C2BiO3 [C2/m, no. 12], neutral Va_C center, 36-atom cell, from the pure elements | r2SCAN+D3(BJ) | defect formation energy: 0.6 eV
AuSbS2 [P-1, no. 2], neutral Va_S center (site 1 of 2), 32-atom cell, from the pure elements | GGA-PBEsol (remark: doubtful: it includes the strain energy of another functional's geometry) | defect formation energy: 1.3 eV
Sr2CaPd4Sb3 [P-4m2], neutral Pd vacancy (site 3 of 3), 30-atom cell, from the pure elements | GGA-PBEsol | defect formation energy: 0.8 eV
MoMgF6 [R-3, no. 148], neutral Ar_i center, 32-atom cell, from the pure elements | GGA-PBEsol | defect formation energy: 0.8 eV